Computed values

* tetragonal cadmium diphosphide (CdP2) (I4_122, #98): DFT (r2SCAN) average ħω_LO 21 meV
* cubic ordered Cd0.75Zn0.25Se (P-43m, #215): DFT (r2SCAN) dE_g/dT at 300 K -0.33 meV/K, zero-point motion correction to the bandgap -62 meV, band gap renormalization at 300 K -134 meV, change in band gap from 0 to 300 K -72 meV, directionally averaged high-frequency permittivity 6.50